Calculated properties

* clean Ru(0001) vs. amorphous SiO₂ with 4.1 OH/nm², initial uptake of (1-ethyl-1,4-cyclohexadiene)(ethylbenzene)ruthenium after the inhibitor butanal (100 Pa; a full layer wherever it stays), precursor at 10 Pa: transition-state theory on rev-vdW-DF2//r²SCAN+rVV10 (no better than guessing on published processes) (remark: this method missed its lab check on sticking probabilities; first steps on ideal surfaces, not a film's selectivity; one patch of a glass that a learned potential made; the limits are for a further step that takes 1 s or no time; the reference surface relaxed to a lower form; the slab has a lower form; this approach missed its lab check on selectivity; uptake on Ru(0001) is rough; uptake on SiO2 is rough) lower limit of the common logarithm of the Ru(0001)-to-SiO₂ uptake-rate ratio at 150 °C -22.4, lower limit of the common logarithm of the Ru(0001)-to-SiO₂ uptake-rate ratio at 250 °C -17.9, lower limit of the common logarithm of the Ru(0001)-to-SiO₂ uptake-rate ratio at 350 °C -14.7, upper end of the range of log10(rate on Ru(0001) / rate on SiO₂) for uptake at 150 °C -16.3, upper end of the range of log10(rate on Ru(0001) / rate on SiO₂) for uptake at 250 °C -10.1, upper end of the range of log10(rate on Ru(0001) / rate on SiO₂) for uptake at 350 °C -7.5